Calculated properties

| Compound | System | Method | Root-mean-square radius of the extra electron's orbital in the rearranged anion [Å] |
|---|---|---|---|
| gaseous Ru(allyl)Br(CO)3 | name: (allyl)bromotricarbonylruthenium | ωB97M-V//ωB97X-D3(BJ) | 2.0 |